amorphous Ga-Zn-O with Ga:Zn = 1:1, O atom (bonded to 1 Ga and 3 Zn; 3.03 Å from the defect) at interstitial H (charge +1; as a hydroxyl; nearest metals Ga at 2.4 Å, Ga at 2.5 Å, Zn at 2.8 Å, Zn at 2.8 Å and Ga at 3.0 Å)
functional: r²SCAN
remark: such values missed their lab check; a learned potential made the glass
¹⁷O quadrupolar coupling constant C_Q: -2.80 MHz
η$_Q$: 0.82

rutile SnO$_2$, tin-site indium (In$_\text{Sn}$), μ$_{tot}$(q = 0) = 1 μB, μ$_{tot}$(q = -1) = 0 μB
functional: HSE06
remark: from an extrapolated curve; such values missed their lab check
Franck–Condon relaxation energy in charge state 0 after a vertical transition from charge state -1: 1.05 eV
Huang–Rhys S of the final charge state 0 after a vertical transition at the geometry of charge state -1: 34